## niccolite (NiAs)
revTPSS results
remark: doubtful
⟨vF⟩: 5.440 10⁵ m/s

## TaNbP2 (Imm2)
DFT-PBE results
compression modulus: 197 GPa